Calculated properties

| compound | symmetry | system | method | remark | result |
|---|---|---|---|---|---|
| clean W(110) surface | - | surface W atom (bonded to 10 W, and to N of the adsorbate; 0.1 Å above the adsorbate-free surface's top heavy atom; one of 4 alike) beside the adsorbed product of the step Ta(NMe2)5 → Ta(NMe2)4* + NMe2*, θ = 0.88 nm⁻² | r2SCAN on r2SCAN+rVV10 geometries | the product may have lower forms | Bader charge of W (ground state) 0.14 e; Bader charge of W (with the core hole, counting its charge) -0.47 e; range of the initial-state W 4f7/2 shifts over the like atoms (highest less lowest) 0.10 eV |
| SiI2OCH3 adsorbed on Si-terminated NbSi2(10-12) precovered with 11.7 O per nm² | - | 1.53 nm² cell | RPBE//rev-vdW-DF2 | the same calculation in rev-vdW-DF2 missed its lab check on clean surfaces; the surface itself rearranges; the layer rearranges into a lower form than its reference; may include a further rebuilding of the surface | formation energy (against CH4(g), H2O(g), SiH4(g), HI(g) and H2(g)) -1.08 eV |
| hydroxylated monoclinic HfO2(-111), with 2.3 terminal OH, 2.3 bridging OH and 2.3 H2O per nm² | - | Mo atom (bonded to 6 C) of intact adsorbed Mo(CO)6, coverage 0.76 per nm² | PBEsol ΔSCF on r2SCAN+rVV10 geometries | its lab check passed, but had no case like this; its calibration, in a metal, may not carry over; less sure for a transition metal in a compound | core-level Mo 3d5/2 binding energy (from the vacuum level of the adsorbate-free surface, calibrated to one measured line) 234.28 eV |
| amorphous In-Ga-Zn oxide (In:Ga:Zn = 1:1:2) | - | O atom (bonded to 1 In and 2 Zn; 3.54 Å from the defect) at interstitial H (charge -1; as a hydroxyl; nearest metals Ga at 2.3 Å, Zn at 2.5 Å, Ga at 2.5 Å, Ga at 2.8 Å and Zn at 3.0 Å) | HSE06 on r2SCAN geometries | such values missed their lab check; a learned potential made the glass; metals trap two of the electrons, and in HSE06 such forms are almost never as stable as charge +1; includes a lasting rearrangement of the glass | quadrupole coupling C_Q of ¹⁷O 4.37 MHz |
| a free-standing (101) film of 6 cation layers cut from tetragonal (P42/nmc) Hf0.5Zr0.5O2 | - | indexed on a 3.6 × 3.6 × 5.2 Å cell, Hf and Zr in alternate planes, bare, doped with 1 La for Hf and 1 F for O per 45 Å² cell, dopants in the middle layers | r2SCAN on r2SCAN+rVV10 geometries | not checked against measurements; the doped film is only metastable | solution energy (taking up hexagonal La2O3 and HF and giving off monoclinic HfO2 and H2O) -0.917 eV per La; magnitude of the change on doping in the vacuum-level step 0.20 eV |
| 2H-AlN | - | rhenium replacing aluminum, charge -1, spin 5/2, about C3v symmetry, nucleus: Al with 4 N at 1.85 to 1.90 Å, 3.22 Å from the atom with the most spin, mean of 3 alike | PBEsol on HSE06 geometries | the isotropic part lacks core polarization | isotropic ²⁷Al hyperfine coupling a 7.20 MHz; axial ²⁷Al hyperfine coupling b (A∥ = a + 2b) 0.60 MHz |
| Hf<sub>0.5</sub>Zr<sub>0.5</sub>O<sub>2</sub> (orthorhombic) between TiN(111) contacts | - | F on O's site (1.1 Å outside the electrode's outer plane that the polarization points towards; nearest its centre are F at 0.0 Å, Zr at 2.2 Å and Ti at 2.2 Å) in a stack | PBEsol on r2SCAN geometries | atoms' shifts narrowly missed their lab check; one small model of the interface; includes a wider rearrangement of the stack; atoms move off their sites; the stack's own moments are left out | initial-state Zr 3d binding-energy shift caused by the defect (one atom 2.2 Å from the defect's centre) 0.19 eV; initial-state Ti 2p binding-energy shift caused by the defect (one atom 2.2 Å from the defect's centre, the 3rd highest in value of 3 sorts there) -0.42 eV; initial-state Ti 2p binding-energy shift caused by the defect (one atom 2.2 Å from the defect's centre, the 2nd highest in value of 3 sorts there) -0.19 eV; initial-state Ti 2p binding-energy shift caused by the defect (one atom 2.2 Å from the defect's centre, the highest in value of 3 sorts there) -0.08 eV; initial-state O 1s binding-energy shift caused by the defect (one atom 2.6 Å from the defect's centre) -0.01 eV; initial-state O 1s binding-energy shift caused by the defect (one atom 2.7 Å from the defect's centre) 0.01 eV |
| HfZrO<sub>4</sub> | Pc, No. 7 | silicon replacing hafnium complexed with nitrogen replacing oxygen, polar orthorhombic phase, Hf and Zr in alternate (001) planes, charge +2, spin 1/2, on the O site with 2 Hf and 2 Zr at a mean 2.19 Å, about C1 symmetry, nucleus: O with 1 Hf at 2.07 Å and 2 Zr at 2.11 to 2.18 Å, 2.51 Å from the atom with the most spin | PBEsol on HSE06 geometries | - | isotropic ¹⁷O hyperfine coupling a -23.5 MHz; axial ¹⁷O hyperfine coupling b (A∥ = a + 2b) -11.7 MHz; quadrupole coupling eQVzz/h of ¹⁷O 0.83 MHz; net spin on the atom (in its Voronoi cell) 0.074 electrons |
| scission of surface-bound RuCl₂(CO)₃ into surface-bound RuCl₂(CO)₂ and CO on Ru(0001) predosed with Al to 13.8 atoms/nm² | - | 1.02 nm² surface supercell | RPBE//rev-vdW-DF2 | an adsorbed state may be short-lived; it may split as it lands; the surface itself rearranges; only an estimate, as no saddle converged | activation barrier from the adsorbed reactant 1.07 eV |
| BCl<sub>3</sub> on clean 4H-SiC(11-20) | - | undissociated, 0.93 molecules/nm² | HSE06-D3//r2SCAN+rVV10 | the same calculation in r2SCAN+rVV10 missed its lab check; at best metastable, as a reacted form is lower in r2SCAN+rVV10 | adsorption energy (negative if bound) -3.45 eV |
| zinc-blende GaP | - | osmium replacing gallium, spin magnetic moments of 0 and 1 μB in charge states +1 and 0, respectively | HSE06 | - | mass-weighted displacement ΔQ between the charge states (+1/0) 2.17 amu^½ Å; largest displacement of an atom between the charge states (+1/0) 0.13 Å |
| gas-phase dissociation Sn(MeCp)2 → Sn(MeCp) + MeCp | - | - | PBE0-D3(BJ)//ωB97X-D3(BJ) | not checked against measurements | bond dissociation energy at 0 K 2.63 eV |